DFT results

According to DFT (r2SCAN), Zn2CaGe2 (space group P4/nmm, #129) has a permittivity at 633 nm (ε1) of 13 and a permittivity at 633 nm (ε2) of 20.